Simulation summary

K2S3(100) surface [Cmc21], d_slab = 7.1 Å by PBE0@PBE => calculated smallest direct gap 3.518 eV